Calculations on the reaction Si(SiH3)4(g) → Si(SiH3)3* + SiH3* (dissociative adsorption) at the two atoms of one dimer (bare Si and bare Si) on otherwise saturated Cl/Si(001)-(2×1) surface (A_cell = 2.36 nm²) with r2SCAN+rVV10 (remark: so low a frequency is only rough) yield a lower bound on the magnitude of the unstable-mode frequency at the transition state of 131 cm^-1.

With HSE06 hybrid DFT, we obtain for the O_Se substitution with a neighbouring V_Se on the far side of free-standing 1L 2H-MoSe2 (remark: not checked against measurements) an E_bind for neutral pair from neutral constituents (isolated defects minus complex) of 0.25 eV.